β-PbF2(111), reaction Pb* + 2 F* + 2 Si(CH3)3(OCH3)(g) → Pb vacancy + Pb(OCH3)2(g) + 2 SiF(CH3)3(g) at a top Pb atom (originally bonded to 7 F), 1.35 nm² cell by ωB97M-V//r2SCAN+rVV10 (remark: r2SCAN+rVV10 missed its lab check on which materials etch; may include a rearrangement of the surface; the vacancy's form may be peculiar to r2SCAN+rVV10) => overall reaction energy per atom removed 2.90 eV
FeCl2(10-14) facet, reaction Fe* + 2 Cl* + en(g) → Fe vacancy + FeCl2(en)(g) (en = ethylenediamine) at a top Fe atom (originally bonded to 5 Cl), 1.50 nm^2 surface supercell by rev-vdW-DF2//r2SCAN+rVV10 (remark: not checked against measurements; includes a rearrangement of the surface; its electronic state is in doubt; the vacancy's form may be peculiar to r2SCAN+rVV10) => overall reaction energy per atom removed -0.42 eV
β-ZrF4(100) with one added ZrF4 unit, reaction Zr* + 4 F* + 2 CH3CN(g) → ZrF4(CH3CN)2(g) at the added Zr atom (originally bonded to 6 F), 1.54 nm^2 surface supercell by RPBE//r2SCAN+rVV10 (remark: not checked against measurements) => overall reaction energy per atom removed -0.83 eV
ZrF4(100) in the β phase, reaction Zr* + 4 F* + 4 iPrOH(g) → Zr vacancy + Zr(OiPr)4(g) + 4 HF(g) at a top Zr atom (originally bonded to 6 F), 1.54 nm^2 surface supercell by HSE06-D3(BJ)//r2SCAN+rVV10 (remark: r2SCAN+rVV10 missed its lab check on which materials etch) => overall reaction energy per atom removed 4.67 eV
hexacoordinate site on the (01-12) face of GaF3, reaction Ga* + 3 F* + 3 HCOOH(g) → Ga vacancy + Ga(HCOO)3(g) + 3 HF(g) at a top Ga atom (originally bonded to 6 F), 2.01 nm^2 surface supercell by r2SCAN+rVV10 (remark: this method missed its lab check on which materials etch) => overall reaction energy per atom removed 3.94 eV
CrF3(01-12) at its fivefold site, reaction Cr* + 3 F* + 3 Sn(acac)2(g) → Cr vacancy + Cr(acac)3(g) + 3 SnF(acac)(g) at a top Cr atom (originally bonded to 5 F), 1.27 nm² cell by HSE06-D3(BJ)//r2SCAN+rVV10 (remark: r2SCAN+rVV10 missed its lab check on which materials etch; includes a rearrangement of the surface) => overall reaction energy per atom removed 2.94 eV
CuCl (bulk) [F-43m], etch reaction CuCl(s) + NMe3(g) → CuCl(NMe3)(g) by ωB97M-V//r2SCAN+rVV10 (remark: only r2SCAN+rVV10 has a lab check's verdict) => overall reaction energy per atom removed 0.48 eV
fluorinated m-HfO2(-111), F areal density 18.3 × 10¹⁴ cm⁻², reaction Hf* + 4 F* + 4 NH3(g) → Hf vacancy + Hf(NH2)4(g) + 4 HF(g) at a top Hf atom (originally bonded to 6 F; already out on the surface, 6.3 Å from its lattice site), reconstructed surface, 1.31 nm² cell by rev-vdW-DF2//r2SCAN+rVV10 (remark: r2SCAN+rVV10 missed its lab check on which materials etch; the surface has many rebuilt forms, and lower ones may exist; the surface is metastable, as it has a lower form) => overall reaction energy per atom removed 6.88 eV
MgF2(110) facet, reaction Mg* + 2 F* + 2 CH3OH(g) → Mg vacancy + Mg(OCH3)2(g) + 2 HF(g) at a top Mg atom (originally bonded to 5 F), 1.58 nm^2 surface supercell by rev-vdW-DF2//r2SCAN+rVV10 (remark: r2SCAN+rVV10 missed its lab check on which materials etch) => overall reaction energy per atom removed 6.78 eV
ZnF2 (bulk) [P42/mnm], etch reaction ZnF2(s) + Htfac(g) → ZnF(tfac)(g) + HF(g) (tfac = trifluoroacetylacetonate) by r2SCAN+rVV10 => overall reaction energy per atom removed 2.36 eV
CoCl2(10-14) with a single CoCl2 unit added, reaction Co* + 2 Cl* + 2 HBr(g) → CoBr2(g) + 2 HCl(g) at the added Co atom (originally bonded to 4 Cl), 1.49 nm^2 surface supercell by rev-vdW-DF2//r2SCAN+rVV10 (remark: r2SCAN+rVV10 missed its lab check on which materials etch; its electronic state is in doubt) => overall reaction energy per atom removed 1.00 eV
LiF(100), reaction Li* + F* + 2 THF(g) → Li vacancy + LiF(THF)2(g) at a top Li atom (originally bonded to 5 F), 1.18 nm² cell by HSE06-D3(BJ)//r2SCAN+rVV10 (remark: not checked against measurements) => overall reaction energy per atom removed 2.60 eV
BaF2 (bulk) [Fm-3m], etch reaction BaF2(s) + 2 HI(g) → BaI2(g) + 2 HF(g) by rev-vdW-DF2//r2SCAN+rVV10 (remark: only r2SCAN+rVV10 has a lab check's verdict) => overall reaction energy per atom removed 3.27 eV
LaCl3(10-10) facet, reaction La* + 3 Cl* + 2 NH3(g) → La vacancy + LaCl(NH2)2(g) + 2 HCl(g) at a top La atom (originally bonded to 8 Cl), 1.96 nm^2 surface supercell by r2SCAN+rVV10 (remark: this method missed its lab check on which materials etch) => overall reaction energy per atom removed 7.86 eV
NiCl2(10-14) with a single NiCl2 unit added, reaction Ni* + 2 Cl* + NMe3(g) → NiCl2(NMe3)(g) at the added Ni atom (originally bonded to 4 Cl), 1.44 nm^2 surface supercell by rev-vdW-DF2//r2SCAN+rVV10 (remark: not checked against measurements) => overall reaction energy per atom removed -0.13 eV
MgO (bulk) [Fm-3m], etch reaction MgO(s) + 2 Hdmae(g) → Mg(dmae)2(g) + H2O(g) (dmae = 2-dimethylaminoethoxide) by ωB97M-V//r2SCAN+rVV10 (remark: only r2SCAN+rVV10 has a lab check's verdict) => overall reaction energy per atom removed 1.77 eV
clean (111) surface of bixbyite Y2O3, reaction Y* + 3 HCl(g) + THF(g) → Y vacancy holding 3 H + YCl3(THF)(g) at a top Y atom (originally bonded to 5 O), 1.94 nm^2 surface supercell by ωB97M-V//r2SCAN+rVV10 (remark: not checked against measurements) => overall reaction energy per atom removed -1.67 eV
amorphous HfOF2, reaction Hf* + 4 F* + 2 SiH4(g) → Hf vacancy + HfH2F2(g) + 2 SiH3F(g) at a top Hf atom (originally bonded to 6 F), 1.39 nm^2 surface supercell by r2SCAN+rVV10 (remark: this method missed its lab check on which materials etch; one site of one small amorphous model) => overall reaction energy per atom removed 5.14 eV
FeF3(01-12) (5-fold-coordinated site), reaction Fe* + 3 F* + 2 Hhfac(g) → Fe vacancy + FeF(hfac)2(g) + 2 HF(g) at a top Fe atom (originally bonded to 5 F), 1.33 nm^2 surface supercell by HSE06-D3(BJ)//r2SCAN+rVV10 (remark: r2SCAN+rVV10 missed its lab check on which materials etch) => overall reaction energy per atom removed 3.20 eV
AlF3 (bulk) [R-3c], etch reaction AlF3(s) + 3 Hacnac(g) → Al(acnac)3(g) + 3 HF(g) (acnac = 4-iminopent-2-en-2-olate) by HSE06-D3(BJ)//r2SCAN+rVV10 (remark: only r2SCAN+rVV10 has a lab check's verdict) => overall reaction energy per atom removed 2.68 eV
InF3(01-12) facet, reaction In* + 3 F* + 3 Hdmae(g) → In vacancy + In(dmae)3(g) + 3 HF(g) (dmae = 2-dimethylaminoethoxide) at a top In atom (originally bonded to 6 F), 1.17 nm^2 surface supercell by HSE06-D3(BJ)//r2SCAN+rVV10 (remark: r2SCAN+rVV10 missed its lab check on which materials etch) => overall reaction energy per atom removed 4.07 eV
solid Ni [Fm-3m], etch reaction Ni(s) + 2 HCl(g) + PMe3(g) → NiCl2(PMe3)(g) + H2(g) by r2SCAN+rVV10 (remark: a structure isn't fully relaxed; another spin state is close in energy) => overall reaction energy per atom removed -0.63 eV
amorphous SiO2 containing 1.4 free OH per nm², reaction Si* + 4 Hacac(g) → Si vacancy holding 4 H + Si(acac)4(g) at a top Si atom (originally bonded to 4 O), 1.45 nm^2 surface supercell by r2SCAN+rVV10 (remark: this method missed its lab check on which materials etch; a state may be metastable; another Si also takes a fifth neighbour, which the equation doesn't show; one patch of a glass that a learned potential made; the site is in a strained three-membered ring; the surface is metastable, as it has a lower form) => overall reaction energy per atom removed -1.51 eV
AgCl(100) facet, reaction Ag* + Cl* + Hhfac(g) → Ag vacancy + Ag(hfac)(g) + HCl(g) at a top Ag atom (originally bonded to 4 Cl), 1.81 nm^2 surface supercell by rev-vdW-DF2//r2SCAN+rVV10 (remark: r2SCAN+rVV10 missed its lab check on which materials etch; the whole slab distorted, so it may not be the real surface) => overall reaction energy per atom removed 2.79 eV